Simulation summary

Ti₃Mo₂Pt [P4/mmm], neutral Hᵢ defect, 24-atom simulation cell, with respect to the elemental phases
functional: PBEsol
E_f: -0.40 eV

RuPtNi₂Al₄ [P4mm], neutral V(Al) defect (next to 6 Al, 4 Ni and 4 Pt), 32-atom simulation cell, with respect to the elemental phases
functional: optB88-vdW
remark: doubtful: it includes the strain energy of another functional's geometry
E_f: 1.45 eV

Ba2AuIn4Ge3 [P-4m2], neutral Ba vacancy, 30-atom cell, from the pure elements
functional: HSE06
remark: doubtful: it includes the strain energy of another functional's geometry
E_f: 2.83 eV

Hf₂Ta₃Mo₃C₈ [P1], neutral V(Mo) defect (site 2 of 3), 32-atom simulation cell, with respect to the elemental phases
functional: HSE06
remark: doubtful: it includes the strain energy of another functional's geometry
E_f: 2.82 eV

Pb₃Cd₃S₄Se₂ [Cm], neutral V(Cd) defect (next to 4 S), 36-atom simulation cell, with respect to the elemental phases
functional: r2SCAN
E_f: 2.28 eV

TiHfTaSe₆ [P1], neutral V(Se) defect (next to 2 Hf and 1 Ta), 36-atom simulation cell, with respect to the elemental phases
functional: r2SCAN+D3(BJ)
E_f: 3.05 eV

Sc₄Pd₂AgGa [R3̄m], neutral V(Ag) defect, 32-atom simulation cell, with respect to the elemental phases
functional: MACE-MPA-0 (machine-learned potential)
E_f: 1.02 eV

In₃Ga₂Al₃P₈ [Pm], neutral Ga(Al) defect (site 3 of 3), 32-atom simulation cell, with respect to the elemental phases
functional: r2SCAN
E_f: 0.47 eV

Ba₂Pd₆SiP [R3̄m], neutral Baᵢ defect, 30-atom simulation cell, with respect to the elemental phases
functional: SevenNet-0 (machine-learned potential)
remark: doubtful
E_f: 2.31 eV

Ti₄AgAl₅ [P4/mmm], neutral V(Ti) defect (site 2 of 2), 40-atom simulation cell, with respect to the elemental phases
functional: LDA
remark: doubtful: it includes the strain energy of another functional's geometry
E_f: 1.98 eV

ScZn₂SbO₆ [R3], neutral Oᵢ defect, 40-atom simulation cell, with respect to the elemental phases
functional: HSE06
remark: doubtful: it includes the strain energy of another functional's geometry
E_f: 2.15 eV

Ga₇AlSe₆S₂ [P3m1], neutral V(Ga) defect (site 4 of 7), 48-atom simulation cell, with respect to the elemental phases
functional: HSE06+D3(BJ)
remark: doubtful: it includes the strain energy of another functional's geometry
E_f: 3.36 eV

SrAl₂P₂ [P6₃/mmc], neutral Alᵢ defect, 40-atom simulation cell, with respect to the elemental phases
functional: PBEsol
remark: doubtful
E_f: 1.48 eV

V₂Mo₂Al₃ [R3̄m], neutral Vac(V) defect, 28-atom simulation cell, with respect to the elemental phases
functional: vdW-DF-C09
remark: doubtful: it includes the strain energy of another functional's geometry
E_f: 2.13 eV

TaNb₄VN₆ [R3], neutral Vac(Ta) defect, 48-atom simulation cell, with respect to the elemental phases
functional: r2SCAN
E_f: 2.64 eV

WTi₇Si₅Ge₃ [Pm], neutral V(Ge) defect (next to 2 Ge, 2 Si, 7 Ti and 1 W), 32-atom simulation cell, with respect to the elemental phases
functional: HSE06
remark: doubtful: it includes the strain energy of another functional's geometry
E_f: 2.00 eV